Simulation summary

orthorhombic Mn2AlO6(130) surface [Pbcn]; r2SCAN; work function: 6.85 eV
rhombohedral SnAs3 [R-3m]; r²SCAN+rVV10; volume: 23.8 Å³ per atom
cubic Ba2TiGeO6(211) surface [Fm-3m], another termination; r2SCAN; surface energy: 1.58 J/m²
orthorhombic Rb2SnP2(110) surface [Ibam]; r2SCAN; surface energy: 0.24 J/m²
hexagonal BeSe [P6_3mc]; HSE06+D3; theoretical band gap: 3.95 eV; vs expt.: BeSe (adamantine, F-43m): band gap = 4.3 eV (300 K)
hexagonal Mo4Ga2C3(0001) surface [P-6m2]; r2SCAN; surface energy: 1.54 J/m²
tetragonal TiNi14Si(101) surface [P4/mmm]; r2SCAN; adsorption energy of whole NH3 in r2SCAN: -1.30 eV
cubic TlTaO3(211) surface [Pm-3m]; r²SCAN+rVV10 (remark: may be polar); surface energy: 1.94 J/m²